Calculated properties

- CaCuW2O8 in P-1, F_{O} defect (site 4 of 4), 1 in every 32 substituted: PBEsol net spin moment of the cell 3 μB, largest spin moment on one atom 0.489 μB
- K2CuBr3 in Pnma: HSE06 theoretical widest gap near the Fermi level 3.634 eV, theoretical gap between filled and empty levels 3.634 eV
- VRh2Ga in I4/mmm, Ag_{Rh} defect, 1 in every 16 substituted: MACE-MPA-0 (machine-learned potential) substitution energy 1.82 eV
- Y8Ge5Te in I-4, neutral Te_{i} defect, supercell of 28 atoms: r2SCAN density of states within about 0.4 eV of the Fermi level 0.592 states/eV per atom
- Y10In3Te3 in P-62m, neutral Te-on-Y antisite (next to 3 In, 2 Te and 10 Y), 32-atom cell, from the pure elements: HSE06 (remark: doubtful: it includes the strain energy of another functional's geometry) formation energy 1.05 eV
- TiMnSb in P4/nmm, (100) surface, 4.1 Å film: r2SCAN (remark: doubtful: it includes the strain energy of another functional's geometry) surface energy 1.61 J/m²
- SrAl2Te4 in P4/nbm, Mg_{Al} defect (site 2 of 2), 1 in every 8 substituted: LAK (remark: doubtful: it includes the strain energy of another functional's geometry) substitution energy 0.44 eV
- In5GaAs3Sb3 in Cm, neutral V_{Sb} defect (next to 4 In), supercell of 36 atoms: PBEsol theoretical gap between filled and empty levels 0.000 eV
- Ca2MgZn4Al3 in P-4m2, neutral Ca_{Al} defect (5-fold site), 30-atom cell, chemical potentials of the pure elements: PET-OMAD-S (machine-learned potential) formation energy 1.15 eV
- Y4CoGa3 in Pmm2, neutral Ga vacancy (site 1 of 3), 32-atom cell: LDA density of states within about 0.4 eV of the Fermi level 0.974 states/eV per atom
- CoCu2 in P2/m, (110) surface, 8.5 Å film: HSE06 (remark: doubtful: the cells may be in different spin or electronic states, so their differences needn't come from the stated change) density of states within about 0.2 eV of the Fermi level 0.267 states/eV per atom, spin polarisation near the Fermi level -17.36 %, largest spin moment on one atom 2.020 μB
- InGa5AsSb5 in P3m1, neutral Sb-on-Ga antisite (site 5 of 5), 36-atom cell: LDA (remark: doubtful) net spin moment of the cell 0.438 μB, largest spin moment on one atom 0.098 μB